Pd4Ni3Fe (space group C2/m)
functional: r²SCAN
mean Bader basin volume (Fe): 10.4 Å³
mean Bader basin volume (Ni): 11.1 Å³
mean Bader basin volume (Pd): 15.3 Å³

Al3Co8Fe4Si (space group R-3m)
functional: r²SCAN
remark: metallic, and in good metals electrons carry most of the heat
bulk over shear modulus: 1.73
longitudinal sound speed: 7.11 km/s
transverse sound speed: 4.06 km/s
mean sound speed: 4.51 km/s
Debye temperature: 599 K
minimum lattice thermal conductivity: 1.7 W/(m K)